Calculations on MgCoNi (space group Imma) with revTPSS yield a formation enthalpy of -0.02 eV per atom.